Within HSE06, the CuGaS₂(110) (I4̄2d)/GaP(110) (F4̄3m) interface is found to have a valence-band offset (CuGaS₂ minus GaP) of -0.14 eV.